Calculated properties

Compound, Space group, System, Theory, Result, measured
MnGa3O6, P-1, -, r2SCAN meta-GGA, bulk elastic modulus 163 GPa, -
tetragonal Mo5SiAs2, I4/mcm, -, r2SCAN meta-GGA, total magnetic moment per atom 0.00 μB/atom, -
orthorhombic ScGe2(021) slab, Cmcm, -, r2SCAN meta-GGA, electron work function 4.70 eV, -
orthorhombic Cs2Zn2BeTe4, Ibam, -, r2SCAN meta-GGA, G-modulus 14 GPa; E-modulus 34 GPa, -
hexagonal Mg38TeSe31S6, P-6, -, r2SCAN meta-GGA, bulk elastic modulus 67 GPa, -
monoclinic K2TiGeSi2O9, P21/m, -, r2SCAN+U, mass density 3.25 g/cm^3, -
triclinic CuC2NH2Br, P-1, -, HSE06 hybrid DFT, calculated smallest direct gap 2.41 eV, -
rhombohedral Ti6Ru7Be, R-3, -, r2SCAN meta-GGA, bulk elastic modulus 228 GPa, -
orthorhombic Sc2ZnS, Cmcm, -, r2SCAN meta-GGA, particle elongation (Gibbs–Wulff construction) 1.01; particle flatness (Wulff model) 1.36; relative area of the most exposed facet family in the Wulff construction 51 %; weighted surface energy of the Wulff shape 0.89 J m-2; energy of formation for a particle 5 nanometres in size -1.098 eV per atom; ECS sphericity 0.84, -
trigonal Pt3Te5Se, P31m, -, r2SCAN+rVV10, E_exfol 25.3 meV/Å^2; exfoliation energy without dispersion correction 4.6 meV/Å^2, -
tetragonal Mn2Fe3NiSi2, P42/nnm, -, r2SCAN meta-GGA, formation energy -0.24 eV per atom, -
orthorhombic NaRh2O4, Pmmn, -, r2SCAN meta-GGA, formation energy -1.15 eV per atom, -
Ni2B, Pa-3, -, r2SCAN meta-GGA, formation energy -0.16 eV per atom, "Ni2B (tetragonal, I4/mcm): formation enthalpy = -63.8 kJ/mol, or -0.22 eV/atom (298 K)"
monoclinic V5O9, C2/m, -, r2SCAN meta-GGA, weighted surface energy of the Wulff shape 0.76 J m-2; relative area of the most exposed facet family in the Wulff construction 33 %; particle flatness (Wulff model) 1.24; particle elongation (Gibbs–Wulff construction) 1.05; ECS sphericity 0.89; energy of formation for a particle 5 nanometres in size -2.512 eV per atom, -
Zr2S, Pnma, (801) surface, r2SCAN+rVV10, γ_surf 1.76 J m-2, -
triclinic Zr5Ge4, P1, -, r2SCAN meta-GGA, formation energy -0.83 eV per atom, -
T′-La2CuO4, I4/mmm, -, r2SCAN+U, largest atom-resolved magnetic moment 0.56 μ_B; μ_0M_s 0.00 T; energy of the lowest non-ferromagnetic order relative to the ferromagnetic state -153 meV per magnetic atom, "La2CuO4 (phase not stated): ordered moment = 0.48 μB (powder, for Cu, 10 K, sample with Neel temperature 220 K, neutron diffraction)"
monoclinic Nb2O5, C2/c, -, HSE06 hybrid DFT, calculated bandgap energy 3.61 eV, Nb2O5 (phase not stated): band gap = 3.49 eV
cubic Sc4Bi3Sb, Pm-3m, -, r2SCAN+rVV10, bulk elastic modulus 67 GPa, -
monoclinic Bi2NiO4, P21/c, -, r2SCAN+rVV10, mass density 8.62 g/cm^3; energy above the convex hull of competing phases 38 meV/atom; cohesive energy (E_coh) 4.33 eV per atom, -
Ruddlesden-Popper SrLa2Al2O7, I4/mmm, -, HSE06 hybrid DFT, calculated bandgap energy 4.38 eV, -
MgRe2N4, Pbcn, (201) surface, r2SCAN meta-GGA, γ_surf 2.13 J m-2, -
orthorhombic ZnBe3Se4, Pmn21, -, r2SCAN meta-GGA, mass density 4.59 g/cm^3; energy above the convex hull of competing phases 16 meV/atom; cohesive energy (E_coh) 3.77 eV per atom, -
M-type GdTaO4, C2/c, -, HSE06 hybrid DFT, calculated smallest direct gap 5.86 eV, -